We ran rev-vdW-DF2 on CH3CH(CH3)OH adsorbed on PF3-precovered Rh(111) with 3.0 PF3 per nm² (slab area 1.01 × 10⁻¹⁴ cm² per cell) and found that its nearest-neighbour O_ads–Rh_surf distance is 2.22 angstrom, its r(C–C) within the adsorbate is 1.51 angstrom and its C–O bond length in the adsorbate is 1.48 angstrom.